First-principles data

Compound  Symmetry  System  Theory  Transition level above valence band (+1/-1) [eV]  Transition level below conduction band (+1/-1) [eV]
ZnBa2Si2O7  C2/c, monoclinic  point defect P_Si  HSE06  5.18  0.74